## BeLa3PS4 (P-43m), +2% biaxial strain in the (001) plane, other dimensions held
PET-OMAD-S (machine-learned potential) results
energy relative to the unstrained cell: 9.721 meV/atom
mean in-plane stress, positive in tension: 2.996 GPa

## P<sub>4</sub>TlY<sub>3</sub>Zn (P-43m), -1.6% biaxial strain in the (001) plane
WC results
energy relative to the unstrained cell: 2.874 meV/atom
mean in-plane stress, positive in tension: -1.023 GPa